According to vdW-DF-cx, Si₄Ge₃C (P-43m, cubic) has a calculated band gap of 0.00 eV.